{"formula": "Y3Ge3Br2", "sg": "C2/m", "xc": "r²SCAN+rVV10", "volumetric mass density [g/cm3]": 5.67, "E_hull (compound itself excluded from the hull) [meV/atom]": 39, "cohesion energy [eV atom⁻¹]": 4.81, "density of states at the Fermi energy [per eV per atom]": 0.27}
{"formula": "ThOs₂SiC", "sg": "Cmcm", "xc": "DFT (r2SCAN)", "volumetric mass density [g/cm3]": 13.59, "E_hull (compound itself excluded from the hull) [meV/atom]": -52, "cohesion energy [eV atom⁻¹]": 7.48, "density of states at the Fermi energy [per eV per atom]": 0.34}